Relaxed structures from a DFT study of these cases:
- MoO2Cl2 adsorbed on a full inhibitor layer of aniline (bound by aniline + NH2* → C6H6N* + NH3; 3.8 per nm²) on aminated monoclinic HfO2(001), with 3.8 bridging NH2 and 3.8 bridging OH per nm²
- the reaction [C6H6N]* + MoO2Cl2 → Cl* + [C6H6N]MoO2Cl at a full inhibitor layer of aniline (bound by aniline + NH2* → C6H6N* + NH3; 3.8 per nm²) on aminated monoclinic HfO2(001), with 3.8 bridging NH2 and 3.8 bridging OH per nm²
- the reaction O-H* + MoO2Cl2 → O-MoO2Cl* + HCl at a full inhibitor layer of aniline (bound by aniline + NH2* → C6H6N* + NH3; 3.8 per nm²) on aminated monoclinic HfO2(001), with 3.8 bridging NH2 and 3.8 bridging OH per nm²
- MoO2Cl2 adsorbed on a full inhibitor layer of aniline (bound by aniline + NH2* → C6H6N* + NH3; 3.8 per nm²), less one molecule per cell, on aminated monoclinic HfO2(001), with 3.8 bridging NH2 and 3.8 bridging OH per nm²
- the reaction N-H* + MoO2Cl2 → N-MoO2Cl* + HCl at a full inhibitor layer of aniline (bound by aniline + NH2* → C6H6N* + NH3; 3.8 per nm²), less one molecule per cell, on aminated monoclinic HfO2(001), with 3.8 bridging NH2 and 3.8 bridging OH per nm²
- the reaction O-H* + MoO2Cl2 → O-MoO2Cl* + HCl at a full inhibitor layer of aniline (bound by aniline + NH2* → C6H6N* + NH3; 3.8 per nm²), less one molecule per cell, on aminated monoclinic HfO2(001), with 3.8 bridging NH2 and 3.8 bridging OH per nm²
- the reaction [C6H6N]* + MoO2Cl2 → Cl* + [C6H6N]MoO2Cl at a full inhibitor layer of aniline (bound by aniline + NH2* → C6H6N* + NH3; 3.8 per nm²), less one molecule per cell, on aminated monoclinic HfO2(001), with 3.8 bridging NH2 and 3.8 bridging OH per nm²

They can include metastable forms and reference structures, such as a clean host or a free molecule. Learned potentials proposed many of the starting structures, and made any amorphous part.

A slab (C18Cl2H36Hf32MoN8O66), relaxed in r2SCAN+rVV10 with the first 40 atoms held:
163
Lattice="10.179 0 0 0 10.3684 0 0 0 30" pbc="T T F"
H 9.373 1.047 6
H 4.284 1.05 6.001
H 4.287 6.232 6
H 9.374 6.232 6.001
H 3.098 2.048 6.49
H 8.188 2.046 6.488
H 3.101 7.231 6.486
H 8.187 7.23 6.488
N 3.767 1.36 6.815
N 8.857 1.359 6.814
N 3.769 6.543 6.813
N 8.856 6.543 6.814
O 4.429 3.962 7.258
O 9.518 3.962 7.258
O 4.428 9.146 7.258
O 9.518 9.146 7.258
H 0.518 0.019 7.366
H 5.608 0.019 7.365
H 0.519 5.203 7.365
H 5.607 5.203 7.37
O 1.145 0.739 7.639
O 6.234 0.739 7.64
O 1.146 5.925 7.638
O 6.234 5.923 7.642
Hf 2.993 4.974 8.156
Hf 8.082 4.974 8.157
Hf 2.992 10.159 8.157
Hf 8.082 10.158 8.157
Hf 5.071 2.413 8.383
Hf 10.161 2.412 8.382
Hf 5.071 7.597 8.383
Hf 10.16 7.596 8.383
O 1.775 3.385 8.637
O 6.864 3.384 8.637
O 1.775 8.568 8.637
O 6.864 8.569 8.637
O 3.574 1.24 9.471
O 8.664 1.239 9.47
O 3.574 6.424 9.47
O 8.663 6.423 9.471
O 4.039 3.899 9.776
O 9.132 3.896 9.772
O 4.037 9.081 9.774
O 9.129 9.082 9.773
O 0.78 1.694 10.331
O 5.869 1.696 10.332
O 0.784 6.877 10.33
O 5.867 6.881 10.332
Hf 2.461 2.783 10.658
Hf 7.554 2.778 10.654
Hf 2.466 7.96 10.659
Hf 7.553 7.96 10.653
Hf 4.697 0.222 11.107
Hf 9.783 0.224 11.107
Hf 4.697 5.409 11.113
Hf 9.801 5.399 11.11
O 1.334 4.311 11.374
O 6.415 4.313 11.354
O 1.32 9.483 11.364
O 6.415 9.491 11.358
O 3.13 1.338 12.036
O 8.22 1.336 12.04
O 8.225 6.518 12.043
O 3.119 6.52 12.074
O 8.719 3.841 12.324
O 3.627 3.852 12.335
O 3.625 9.02 12.333
O 8.712 9.025 12.329
O 0.338 0.857 13.016
O 5.423 0.858 13.017
O 0.342 6.038 13.021
O 5.421 6.042 13.017
Hf 2.077 4.967 13.304
Hf 7.15 4.954 13.26
Hf 2.055 10.126 13.258
Hf 7.138 10.121 13.265
Hf 4.294 2.417 13.699
Hf 9.384 2.402 13.708
Hf 4.274 7.57 13.742
Hf 9.368 7.572 13.7
O 0.937 3.435 14.002
O 6.011 3.443 13.995
O 0.897 8.627 14.023
O 5.985 8.628 14.011
O 2.73 1.279 14.576
O 7.808 1.266 14.587
O 7.794 6.458 14.603
O 2.703 6.458 14.702
O 8.293 3.945 14.89
O 3.243 3.967 14.93
O 3.164 9.118 14.9
O 8.279 9.11 14.917
O 4.96 1.834 15.736
O 10.017 1.861 15.75
O 4.98 6.989 15.732
O 10.051 6.985 15.699
Hf 1.689 2.741 15.942
Hf 6.789 2.751 15.945
Hf 6.781 7.935 15.986
Hf 1.584 8.006 16.005
Hf 3.77 0.213 16.17
Hf 8.824 0.222 16.226
Hf 8.852 5.398 16.226
Hf 3.831 5.404 16.326
O 0.556 9.754 16.524
O 0.563 4.437 16.613
O 5.698 4.44 16.639
O 5.63 9.635 16.595
H 1.195 0.104 16.864
H 6.245 10.342 16.93
H 1.168 5.105 17.006
O 2.281 1.152 17.061
O 7.365 1.23 17.091
H 6.293 5.118 17.052
O 7.451 6.423 17.129
H 3.923 3.097 17.188
O 2.259 6.37 17.189
H 8.972 3.059 17.353
N 3.101 3.629 17.485
N 8.233 3.737 17.536
H 8.897 8.353 17.621
N 3.044 8.985 17.589
N 8.118 9.014 17.614
H 3.928 8.569 17.88
O 0.631 7.785 18.298
H 2.723 9.579 18.352
H 6.294 0.316 18.84
C 2.939 3.248 18.849
H 0.794 3.432 18.871
C 7.948 3.62 18.924
Cl 4.421 6.353 18.895
C 7.6 8.964 18.946
H 8.951 1.722 19.125
H 6.938 5.507 19.108
Mo 2.03 7.107 19.066
H 5.051 2.981 19.172
C 1.677 3.147 19.432
C 6.626 9.846 19.433
H 8.815 7.269 19.468
C 8.381 2.494 19.634
C 4.058 2.883 19.602
C 7.235 4.601 19.615
C 8.066 7.969 19.817
O 1.424 5.852 19.989
C 1.538 2.701 20.738
Cl 2.613 8.589 20.708
C 6.119 9.702 20.718
C 3.914 2.442 20.91
C 8.083 2.336 20.978
C 6.929 4.434 20.959
H 5.354 0.023 21.054
C 7.58 7.854 21.109
H 0.547 2.643 21.17
H 8.418 1.443 21.494
H 4.8 2.196 21.481
C 2.653 2.344 21.485
H 6.352 5.202 21.46
C 6.586 8.709 21.567
C 7.346 3.305 21.651
H 7.977 7.077 21.751
H 2.54 1.999 22.505
H 6.187 8.608 22.569
H 7.104 3.18 22.699

A slab (C18H36Hf32N8O64), relaxed in r2SCAN+rVV10 with the first 40 atoms held:
158
Lattice="10.179 0 0 0 10.3684 0 0 0 30" pbc="T T F"
H 9.373 1.047 6
H 4.284 1.05 6.001
H 4.287 6.232 6
H 9.374 6.232 6.001
H 3.098 2.048 6.49
H 8.188 2.046 6.488
H 3.101 7.231 6.486
H 8.187 7.23 6.488
N 3.767 1.36 6.815
N 8.857 1.359 6.814
N 3.769 6.543 6.813
N 8.856 6.543 6.814
O 4.429 3.962 7.258
O 9.518 3.962 7.258
O 4.428 9.146 7.258
O 9.518 9.146 7.258
H 0.518 0.019 7.366
H 5.608 0.019 7.365
H 0.519 5.203 7.365
H 5.607 5.203 7.37
O 1.145 0.739 7.639
O 6.234 0.739 7.64
O 1.146 5.925 7.638
O 6.234 5.923 7.642
Hf 2.993 4.974 8.156
Hf 8.082 4.974 8.157
Hf 2.992 10.159 8.157
Hf 8.082 10.158 8.157
Hf 5.071 2.413 8.383
Hf 10.161 2.412 8.382
Hf 5.071 7.597 8.383
Hf 10.16 7.596 8.383
O 1.775 3.385 8.637
O 6.864 3.384 8.637
O 1.775 8.568 8.637
O 6.864 8.569 8.637
O 3.574 1.24 9.471
O 8.664 1.239 9.47
O 3.574 6.424 9.47
O 8.663 6.423 9.471
O 4.039 3.897 9.774
O 9.129 3.898 9.775
O 4.039 9.082 9.773
O 9.128 9.081 9.774
O 0.782 1.692 10.328
O 5.871 1.692 10.329
O 0.781 6.876 10.328
O 5.87 6.877 10.33
Hf 2.464 2.778 10.657
Hf 7.553 2.777 10.656
Hf 2.464 7.961 10.656
Hf 7.554 7.96 10.657
Hf 4.698 0.223 11.109
Hf 9.788 0.223 11.11
Hf 4.699 5.406 11.11
Hf 9.788 5.408 11.111
O 1.324 4.306 11.366
O 6.414 4.304 11.366
O 1.322 9.486 11.367
O 6.414 9.489 11.365
O 3.129 1.335 12.044
O 8.219 1.335 12.044
O 3.129 6.519 12.047
O 8.22 6.519 12.045
O 3.627 3.841 12.331
O 8.715 3.842 12.333
O 3.625 9.024 12.329
O 8.716 9.024 12.333
O 0.336 0.863 13.017
O 5.426 0.863 13.018
O 0.338 6.049 13.021
O 5.428 6.046 13.016
Hf 2.057 4.947 13.272
Hf 7.148 4.95 13.271
Hf 2.057 10.132 13.269
Hf 7.146 10.132 13.269
Hf 4.287 2.402 13.718
Hf 9.375 2.402 13.715
Hf 4.284 7.584 13.715
Hf 9.38 7.59 13.722
O 0.907 3.446 14.012
O 5.995 3.45 14.02
O 0.902 8.643 14.032
O 5.99 8.637 14.018
O 2.717 1.274 14.604
O 7.801 1.277 14.604
O 2.709 6.46 14.614
O 7.808 6.461 14.604
O 3.196 3.941 14.908
O 8.283 3.942 14.913
O 3.195 9.123 14.902
O 8.277 9.125 14.91
O 4.959 7.005 15.742
O 4.957 1.826 15.761
O 10.041 1.833 15.754
O 10.049 7.02 15.772
Hf 1.681 2.754 15.974
Hf 6.765 2.763 15.98
Hf 6.758 7.943 15.974
Hf 1.689 7.952 15.995
Hf 3.753 0.208 16.232
Hf 8.836 0.229 16.228
Hf 3.753 5.413 16.232
Hf 8.844 5.41 16.233
O 0.559 4.463 16.634
O 5.642 4.457 16.649
O 5.627 9.629 16.666
O 0.537 9.657 16.663
H 1.156 0.007 16.973
H 1.181 5.163 16.966
H 6.266 5.161 16.974
H 6.252 10.331 16.989
O 2.3 1.219 17.116
O 7.398 1.228 17.123
O 2.33 6.417 17.142
O 7.399 6.412 17.116
H 3.864 3.105 17.378
H 8.938 3.109 17.442
H 8.933 8.287 17.375
N 3.092 3.752 17.537
N 8.171 8.944 17.539
N 8.177 3.777 17.565
N 2.982 9.017 17.568
H 3.645 8.334 17.917
H 2.459 9.344 18.373
C 2.819 3.655 18.924
C 7.858 3.714 18.948
C 7.925 8.874 18.931
H 6.489 0.11 19.027
H 1.278 5.159 18.997
H 6.502 5.388 18.989
H 4.344 2.168 19.234
H 9.349 7.286 19.215
H 9.194 2.062 19.294
C 1.834 4.421 19.555
C 6.948 4.585 19.556
C 7.003 9.704 19.578
C 3.551 2.748 19.701
C 8.472 2.737 19.744
C 8.627 7.939 19.702
C 1.577 4.255 20.911
C 6.65 4.458 20.907
C 6.788 9.58 20.945
C 3.295 2.594 21.054
C 8.175 2.62 21.092
C 8.411 7.823 21.066
H 0.796 4.848 21.373
H 5.939 5.145 21.352
H 6.08 10.246 21.425
H 3.885 1.891 21.631
H 8.962 7.082 21.632
H 8.666 1.851 21.677
C 2.296 3.341 21.669
C 7.252 3.476 21.683
C 7.482 8.641 21.698
H 2.088 3.217 22.724
H 7.013 3.384 22.735
H 7.308 8.554 22.763

A slab (C18Cl2H36Hf32MoN8O66), relaxed in r2SCAN+rVV10 with the first 40 atoms held:
163
Lattice="10.179 0 0 0 10.3684 0 0 0 30" pbc="T T F"
H 9.373 1.047 6
H 4.284 1.05 6.001
H 4.287 6.232 6
H 9.374 6.232 6.001
H 3.098 2.048 6.49
H 8.188 2.046 6.488
H 3.101 7.231 6.486
H 8.187 7.23 6.488
N 3.767 1.36 6.815
N 8.857 1.359 6.814
N 3.769 6.543 6.813
N 8.856 6.543 6.814
O 4.429 3.962 7.258
O 9.518 3.962 7.258
O 4.428 9.146 7.258
O 9.518 9.146 7.258
H 0.518 0.019 7.366
H 5.608 0.019 7.365
H 0.519 5.203 7.365
H 5.607 5.203 7.37
O 1.145 0.739 7.639
O 6.234 0.739 7.64
O 1.146 5.925 7.638
O 6.234 5.923 7.642
Hf 2.993 4.974 8.156
Hf 8.082 4.974 8.157
Hf 2.992 10.159 8.157
Hf 8.082 10.158 8.157
Hf 5.071 2.413 8.383
Hf 10.161 2.412 8.382
Hf 5.071 7.597 8.383
Hf 10.16 7.596 8.383
O 1.775 3.385 8.637
O 6.864 3.384 8.637
O 1.775 8.568 8.637
O 6.864 8.569 8.637
O 3.574 1.24 9.471
O 8.664 1.239 9.47
O 3.574 6.424 9.47
O 8.663 6.423 9.471
O 4.038 3.895 9.769
O 9.127 3.896 9.774
O 4.045 9.084 9.768
O 9.129 9.082 9.777
O 0.777 1.699 10.334
O 5.87 1.699 10.334
O 0.781 6.879 10.331
O 5.868 6.882 10.33
Hf 2.466 7.963 10.649
Hf 2.465 2.774 10.655
Hf 7.558 2.775 10.658
Hf 7.548 7.969 10.661
Hf 4.714 0.22 11.113
Hf 9.789 0.222 11.113
Hf 4.7 5.401 11.101
Hf 9.782 5.41 11.106
O 1.339 9.511 11.335
O 1.32 4.302 11.357
O 6.414 4.299 11.359
O 6.432 9.514 11.36
O 3.126 6.514 12.041
O 8.219 6.526 12.033
O 3.129 1.334 12.065
O 8.215 1.334 12.068
O 3.619 3.833 12.324
O 8.707 3.833 12.336
O 3.638 9.021 12.306
O 8.724 9.041 12.344
O 0.342 0.851 13.026
O 5.422 0.859 13.04
O 0.325 6.035 13.009
O 5.428 6.033 12.991
Hf 2.047 4.948 13.248
Hf 2.08 10.128 13.242
Hf 7.152 4.95 13.258
Hf 7.16 10.141 13.305
Hf 4.274 2.396 13.732
Hf 9.343 2.368 13.732
Hf 4.301 7.576 13.687
Hf 9.399 7.608 13.712
O 0.984 8.571 13.924
O 6.027 8.589 13.937
O 0.868 3.461 14.022
O 5.952 3.49 14.045
O 2.72 6.447 14.599
O 7.832 6.457 14.567
O 2.666 1.256 14.674
O 7.76 1.293 14.665
O 3.162 3.939 14.884
O 8.258 3.931 14.92
O 3.237 9.137 14.89
O 8.281 9.15 14.951
O 10.026 1.811 15.724
O 4.984 6.969 15.672
O 10.084 6.998 15.718
O 4.883 1.879 15.751
H 0.877 0.021 15.858
Hf 1.63 2.81 15.933
Hf 1.735 7.877 15.926
Hf 6.781 7.914 15.903
Hf 6.704 2.817 16.006
Hf 3.776 5.39 16.214
Hf 8.871 5.399 16.2
Hf 3.762 0.2 16.266
O 0.504 9.616 16.31
Hf 8.718 0.282 16.416
O 5.6 9.652 16.447
O 0.593 4.506 16.604
O 5.622 4.479 16.765
H 6.161 10.325 16.914
H 6.275 5.185 17.05
O 7.407 6.377 17.043
H 1.183 5.158 17.056
O 2.428 6.441 17.148
O 2.14 1.201 17.191
O 7.209 1.282 17.168
H 3.812 3.103 17.511
N 3.002 3.724 17.506
N 2.741 9.146 17.541
H 8.858 3.055 17.579
N 8.207 3.839 17.615
N 7.881 8.942 17.617
H 8.702 8.35 17.765
O 9.885 0.684 18.235
H 5.589 7.619 18.234
H 3.201 8.53 18.209
Mo 1.317 10.296 18.456
H 0.642 3.432 18.815
Cl 4.765 1.15 18.893
C 2.717 4.011 18.881
C 7.177 8.947 18.878
C 7.873 3.99 19.007
C 5.991 8.221 19.043
H 8.111 6.131 19.079
Cl 0.489 8.223 19.215
H 7.606 1.887 19.325
H 4.748 4.59 19.323
C 1.442 3.837 19.421
H 3.616 0.957 19.527
C 7.868 5.24 19.636
C 3.738 4.49 19.711
C 7.592 2.863 19.788
O 2.031 0.495 19.892
H 8.579 10.215 19.883
C 7.665 9.647 19.981
C 5.301 8.218 20.247
H 4.388 7.637 20.339
C 1.179 4.172 20.744
C 3.474 4.814 21.034
C 7.55 5.362 20.982
C 7.275 2.991 21.133
H 0.177 4.032 21.133
C 6.988 9.626 21.195
C 5.797 8.926 21.334
H 7.556 6.349 21.432
C 2.192 4.668 21.554
H 7.041 2.101 21.704
C 7.242 4.241 21.74
H 4.283 5.175 21.658
H 7.403 10.165 22.039
H 5.267 8.922 22.279
H 1.987 4.929 22.585
H 6.991 4.336 22.79

A slab (C18ClH35Hf32MoN8O66), relaxed in r2SCAN+rVV10 with the first 40 atoms held:
161
Lattice="10.179 0 0 0 10.3684 0 0 0 30" pbc="T T F"
H 9.373 1.047 6
H 4.284 1.05 6.001
H 4.287 6.232 6
H 9.374 6.232 6.001
H 3.098 2.048 6.49
H 8.188 2.046 6.488
H 3.101 7.231 6.486
H 8.187 7.23 6.488
N 3.767 1.36 6.815
N 8.857 1.359 6.814
N 3.769 6.543 6.813
N 8.856 6.543 6.814
O 4.429 3.962 7.258
O 9.518 3.962 7.258
O 4.428 9.146 7.258
O 9.518 9.146 7.258
H 0.518 0.019 7.366
H 5.608 0.019 7.365
H 0.519 5.203 7.365
H 5.607 5.203 7.37
O 1.145 0.739 7.639
O 6.234 0.739 7.64
O 1.146 5.925 7.638
O 6.234 5.923 7.642
Hf 2.993 4.974 8.156
Hf 8.082 4.974 8.157
Hf 2.992 10.159 8.157
Hf 8.082 10.158 8.157
Hf 5.071 2.413 8.383
Hf 10.161 2.412 8.382
Hf 5.071 7.597 8.383
Hf 10.16 7.596 8.383
O 1.775 3.385 8.637
O 6.864 3.384 8.637
O 1.775 8.568 8.637
O 6.864 8.569 8.637
O 3.574 1.24 9.471
O 8.664 1.239 9.47
O 3.574 6.424 9.47
O 8.663 6.423 9.471
O 4.038 3.895 9.77
O 9.127 3.896 9.773
O 4.047 9.085 9.766
O 9.126 9.081 9.779
O 0.775 1.701 10.332
O 5.871 1.697 10.333
O 0.781 6.879 10.33
O 5.867 6.881 10.33
Hf 2.468 7.96 10.646
Hf 2.465 2.773 10.654
Hf 7.558 2.776 10.659
Hf 7.547 7.969 10.664
Hf 4.716 0.218 11.114
Hf 9.783 0.225 11.11
Hf 4.701 5.4 11.102
Hf 9.781 5.41 11.107
O 1.336 9.512 11.323
O 1.32 4.301 11.359
O 6.414 4.298 11.362
O 6.429 9.507 11.372
O 3.129 6.511 12.039
O 8.216 6.527 12.039
O 3.133 1.332 12.058
O 8.211 1.335 12.069
O 3.618 3.833 12.326
O 8.71 3.833 12.334
O 3.638 9.016 12.297
O 8.721 9.043 12.351
O 0.342 0.855 13.017
O 5.419 0.857 13.048
O 0.321 6.034 13.011
O 5.433 6.034 12.994
Hf 2.045 4.952 13.249
Hf 2.068 10.121 13.222
Hf 7.155 4.948 13.263
Hf 7.166 10.147 13.316
Hf 4.27 2.398 13.73
Hf 9.354 2.374 13.736
Hf 4.31 7.575 13.685
Hf 9.389 7.606 13.719
O 0.972 8.567 13.912
O 0.874 3.471 14.032
O 5.952 3.481 14.04
O 6.019 8.613 13.97
O 2.656 1.254 14.649
O 2.726 6.449 14.594
O 7.817 6.461 14.583
O 7.777 1.298 14.669
O 3.166 3.94 14.891
O 8.262 3.935 14.908
O 3.221 9.12 14.855
O 8.283 9.152 14.973
O 10.05 1.815 15.724
O 4.981 6.99 15.686
O 10.085 6.993 15.717
H 0.893 0.04 15.832
O 4.874 1.87 15.774
Hf 1.645 2.816 15.948
Hf 1.73 7.875 15.927
Hf 6.777 7.939 15.944
Hf 6.713 2.801 15.998
Hf 3.749 0.169 16.195
Hf 3.78 5.402 16.211
Hf 8.857 5.405 16.2
O 0.543 9.629 16.292
Hf 8.751 0.284 16.444
O 5.581 9.668 16.522
O 0.575 4.493 16.634
O 5.627 4.484 16.733
H 6.165 0.008 16.925
H 6.272 5.185 17.036
H 1.167 5.152 17.074
O 2.422 6.444 17.143
O 7.417 6.394 17.074
O 2.241 1.224 17.198
O 7.205 1.258 17.164
H 3.808 3.128 17.544
N 3.009 3.761 17.525
N 2.793 9.153 17.535
H 8.857 3.072 17.604
N 8.152 3.81 17.57
N 7.896 8.978 17.651
H 8.666 8.329 17.834
O 9.952 0.715 18.223
H 3.287 8.54 18.181
H 5.798 7.472 18.441
Mo 1.385 10.311 18.472
H 0.721 3.147 18.85
C 2.677 4.05 18.892
C 7.77 4.066 18.935
C 7.159 9.087 18.891
H 6.55 2.31 19.144
H 8.962 5.855 19.101
C 6.056 8.262 19.139
Cl 0.504 8.231 19.188
H 4.578 4.977 19.299
C 1.449 3.69 19.442
C 6.914 3.208 19.629
C 8.264 5.191 19.6
H 8.349 0.312 19.689
C 3.601 4.721 19.7
O 2.024 0.459 19.93
C 7.5 10.032 19.858
C 5.289 8.407 20.288
H 4.431 7.76 20.443
C 1.144 3.999 20.762
C 6.548 3.488 20.941
C 7.888 5.478 20.904
C 3.297 5.026 21.018
C 6.748 10.16 21.021
H 0.183 3.705 21.166
C 5.632 9.362 21.237
H 8.28 6.366 21.387
H 5.868 2.818 21.454
C 7.022 4.627 21.58
C 2.063 4.674 21.554
H 4.035 5.533 21.629
H 7.038 0.533 21.755
H 5.035 9.481 22.133
H 6.725 4.847 22.599
H 1.825 4.915 22.582

A slab (C18H36Hf32N8O64), relaxed in r2SCAN+rVV10 with the first 40 atoms held:
158
Lattice="10.179 0 0 0 10.3684 0 0 0 30" pbc="T T F"
H 9.373 1.047 6
H 4.284 1.05 6.001
H 4.287 6.232 6
H 9.374 6.232 6.001
H 3.098 2.048 6.49
H 8.188 2.046 6.488
H 3.101 7.231 6.486
H 8.187 7.23 6.488
N 3.767 1.36 6.815
N 8.857 1.359 6.814
N 3.769 6.543 6.813
N 8.856 6.543 6.814
O 4.429 3.962 7.258
O 9.518 3.962 7.258
O 4.428 9.146 7.258
O 9.518 9.146 7.258
H 0.518 0.019 7.366
H 5.608 0.019 7.365
H 0.519 5.203 7.365
H 5.607 5.203 7.37
O 1.145 0.739 7.639
O 6.234 0.739 7.64
O 1.146 5.925 7.638
O 6.234 5.923 7.642
Hf 2.993 4.974 8.156
Hf 8.082 4.974 8.157
Hf 2.992 10.159 8.157
Hf 8.082 10.158 8.157
Hf 5.071 2.413 8.383
Hf 10.161 2.412 8.382
Hf 5.071 7.597 8.383
Hf 10.16 7.596 8.383
O 1.775 3.385 8.637
O 6.864 3.384 8.637
O 1.775 8.568 8.637
O 6.864 8.569 8.637
O 3.574 1.24 9.471
O 8.664 1.239 9.47
O 3.574 6.424 9.47
O 8.663 6.423 9.471
O 4.039 3.897 9.776
O 9.128 3.899 9.777
O 4.039 9.082 9.775
O 9.128 9.082 9.774
O 0.78 1.697 10.336
O 5.872 1.691 10.329
O 0.779 6.882 10.336
O 5.872 6.874 10.33
Hf 2.464 2.78 10.659
Hf 7.553 2.777 10.655
Hf 2.465 7.962 10.657
Hf 7.554 7.961 10.656
Hf 4.697 0.225 11.11
Hf 9.788 0.223 11.11
Hf 4.698 5.407 11.111
Hf 9.789 5.408 11.112
O 1.328 4.311 11.363
O 6.407 4.295 11.374
O 1.324 9.491 11.364
O 6.41 9.486 11.366
O 3.127 1.337 12.047
O 8.219 1.338 12.044
O 3.127 6.52 12.049
O 8.219 6.521 12.044
O 3.627 3.842 12.338
O 8.714 3.844 12.336
O 3.625 9.026 12.331
O 8.715 9.026 12.328
O 0.328 0.851 13.027
O 5.43 0.873 13.016
O 0.332 6.039 13.03
O 5.431 6.052 13.013
Hf 2.056 4.944 13.276
Hf 7.146 4.95 13.271
Hf 2.059 10.133 13.27
Hf 7.146 10.134 13.265
Hf 4.288 2.403 13.724
Hf 9.378 2.405 13.714
Hf 4.282 7.581 13.716
Hf 9.382 7.593 13.716
O 0.919 3.426 13.995
O 0.909 8.636 14.02
O 5.981 8.647 14.023
O 5.981 3.473 14.05
O 2.719 1.271 14.611
O 7.798 1.28 14.603
O 2.71 6.454 14.615
O 7.807 6.461 14.599
O 3.198 3.935 14.92
O 8.277 3.939 14.918
O 3.196 9.121 14.905
O 8.275 9.128 14.897
O 4.962 6.993 15.741
O 4.962 1.822 15.764
O 10.04 1.845 15.762
O 10.038 7.043 15.771
Hf 1.689 2.751 15.977
Hf 6.757 2.768 15.996
Hf 6.754 7.944 15.97
Hf 1.69 7.953 15.992
Hf 3.758 0.205 16.237
Hf 8.837 0.234 16.209
Hf 3.747 5.407 16.242
Hf 8.843 5.419 16.22
O 0.567 4.496 16.544
O 0.544 9.668 16.645
O 5.621 4.436 16.734
O 5.63 9.627 16.682
H 1.17 5.18 16.94
H 1.162 0.014 16.963
H 6.259 10.331 16.993
O 2.314 1.219 17.127
O 7.4 1.225 17.125
H 6.248 5.138 17.052
O 2.329 6.424 17.14
O 7.395 6.414 17.111
H 8.964 8.294 17.275
H 8.928 3.075 17.411
H 3.799 3.142 17.549
N 8.195 8.927 17.498
N 2.998 3.772 17.564
N 8.213 3.784 17.573
N 2.98 9.016 17.57
H 3.63 8.322 17.923
H 2.451 9.342 18.372
H 0.571 4.03 18.766
C 2.715 4.002 18.944
C 8.067 8.853 18.902
C 7.949 3.739 18.972
H 7.069 5.697 19.113
H 9.773 7.551 19.105
H 6.355 10.151 19.072
H 8.812 1.782 19.214
C 1.414 4.144 19.43
H 4.796 3.986 19.499
C 8.981 8.079 19.632
C 7.058 9.523 19.601
C 8.339 2.617 19.717
C 7.339 4.8 19.651
C 3.777 4.106 19.851
C 1.181 4.412 20.773
C 7.126 4.727 21.022
C 8.889 7.973 21.011
C 6.968 9.407 20.982
C 8.115 2.548 21.083
H 0.157 4.504 21.117
C 3.539 4.368 21.193
H 6.673 5.576 21.521
H 9.607 7.362 21.545
H 6.181 9.939 21.503
H 8.426 1.663 21.624
C 7.504 3.605 21.748
C 2.241 4.535 21.662
C 7.877 8.635 21.698
H 4.381 4.441 21.871
H 2.059 4.742 22.71
H 7.335 3.557 22.818
H 7.8 8.553 22.775
